O5Sn2V in P-1, #2
functional: r2SCAN+U+rVV10
net moment: 0.0 μB/atom

BeH6Rb2Sr in Fm-3m, #225
functional: r²SCAN
volume: 14 Å³/atom

CuN3Si2 in Cmc21, #36
functional: derived from DFT (r2SCAN)
band gap of the r2SCAN run from which G0W0 starts: 2.12 eV

Cr5Si3 in I4/mcm, no spin
functional: r²SCAN
density: 6.21 g/cm³
cohesive energy: 4.06 eV/atom
states at Fermi level: 0.825 per eV per atom
experiment: Cr5Si3 (tetragonal, I4/mcm): density = 5.84 g/cm³

Cu3AsTe4 in Cm, (101) surface
functional: r2SCAN+rVV10
surface energy: 0.4 J/m2

GaInLi2Se4 in I-4, #82
functional: HSE06
computed band gap: 2.9 eV

BeHgS2 in I-42d, #122
functional: G0W0 from r2SCAN, before the exciton
computed band gap by G0W0, before the exciton: 2.82 eV

AuO3Sn in Cmmm, #65
functional: r²SCAN
shear modulus: 56 GPa
Young's modulus: 152 GPa